DFT results

With r2SCAN meta-GGA, we obtain for the Mo-P pair (Mo on Cu's site and P on Cu's site) in Cu (Fm-3m) (108-site supercell, 3.58 Å apart, on lattice sites 3.57 Å apart, sharing 4 host neighbours) a relaxation volume change ΔV_rel on pairing of 0.2 Å3, a maximum displacement d_max of the host atoms of 0.05 Å, a Mo Bader charge of 0.54 e, a nearest Mo–Cu separation of 2.56 Å, a displacement of Mo from the ideal lattice site of 0.03 Å and a P Bader charge of -0.54 e.
Calculations on the substitutional-interstitial Mn-O pair (Mn on the Al site) in cubic Al (Fm-3m) (108-site supercell, pair separation 4.35 Å, 1 common host neighbor, O coordinated by 4 Al) with r2SCAN meta-GGA yield a relaxation volume change ΔV_rel on pairing of 0.5 Å3, a maximum displacement d_max of the host atoms of 0.17 Å, a Mn Bader charge of -0.32 e, a nearest Mn–Al separation of 2.69 Å, a displacement of Mn from the ideal lattice site of 0.02 Å and an O Bader charge of -1.86 e.